Computed values

Formula & Space group & Theory & Formation energy [eV/atom] \\
\hline
RhB$_{12}$S$_{11}$O$_{54}$ & P1, No. 1 & r²SCAN+rVV10 & -1.71 \\